When AlN: AlN with 1 C added, and 1 Al and 2 N removed, in charge state +1, structure 61b918 is calculated with PBEsol, the relative energy (starting structure = 0) is 0.50 eV.
We ran r2SCAN on CaH2P2O7 (space group C2/c) and found that its mass density is 2.50 g/cc, its energy relative to the most stable decomposition products is -9 meV per atom and its cohesive energy (E_coh) is 5.11 eV/atom.
We ran r2SCAN on the (110) surface of La2NiCu (space group Fm-3m) (no spin) and found that its WF is 2.6 eV.
We ran r2SCAN on NaSb(BO3)2 (space group R-3) and found that its net magnetic moment μ is 0.0 μ_B/atom.
When AcThN2 (space group R-3m) is calculated with PBE, the net magnetic moment μ is 0.0 μ_B/atom.
We ran the learned potential PET-MAD, at its own relaxed structure and not DFT's on Sr6Sb2O11 (space group P1) and found that its MLIP-relaxed volume is 16.11 Å³ per atom, its MLFF-predicted E_form after MLFF relaxation is -2.621 eV/atom and its MLIP energy above competing phases (MLIP-relaxed structures) is 41 meV per atom.
When ZrReGe (space group P-62m) is calculated with r2SCAN, the formation energy from the elements is -0.6 eV/atom.
When the (100) surface of BaLaIr4Sn4 (space group P4mm) is calculated with PBE, the surface energy γ is 0.9 J/m2.
We ran r2SCAN on SrBe2N2 (space group I4/mcm) and found that its net magnetic moment μ is 0.0 μ_B/atom.
When alpha-SrCN2 is calculated with r²SCAN+rVV10, the calculated energy band gap is 4.0 eV.
We ran r2SCAN on a (0001)-oriented hcp Hf surface and found that its WF is 4.5 eV. As measured, Hf (hcp, P63/mmc) has a work function of 3.6 eV (polycrystal).
We ran r2SCAN on Au2Sb (space group P-3m1) and found that its formation energy from the elements is 0.0 eV/atom.